DFT results

Compound & Space group & System & Functional & Remark & Isotropic ¹⁷⁷Hf hyperfine coupling a [MHz] & Axial ¹⁷⁷Hf hyperfine coupling b (A∥ = a + 2b) [MHz] \\
\hline
HfSiO4 & I41/amd & P on Si's site next to a vacancy of Si, charge 0, spin 1/2, about C1 symmetry, nucleus: Hf with 8 O at 1.94 to 2.39 Å, 4.29 Å from the atom with the most spin & DD-PBE0 on HSE06 geometries & the isotropic part lacks core polarization & 5.99 & 0.58 \\
ferroelectric orthorhombic HfO2 & - & Hf-site Al paired with O-site F (AlHf–FO), charge +1, spin 1/2, on the O site with 3 Hf at a mean 2.10 Å, about C1 symmetry, nucleus: Hf with 7 O at 2.01 to 2.30 Å, 2.3 Å from the atom with the most spin & PBEsol on HSE06 geometries & a lower, rearranged state exists; the electron may be partly the host's own; the isotropic part lacks core polarization & -6.96 & -0.13 \\
hafnium zirconium oxide (HfZrO4) & Pc & Hf-site Ga paired with Hf-site W (GaHf–WHf), polar orthorhombic phase, Hf and Zr in alternate (001) planes, charge -2, spin 3/2, about C1 symmetry, nucleus: Hf with 7 O at 2.04 to 2.26 Å, 3.43 Å from the atom with the most spin & DD-PBE0 on HSE06 geometries & hardly checked against measurements for such a metal; the isotropic part lacks core polarization & 4.55 & 0.20 \\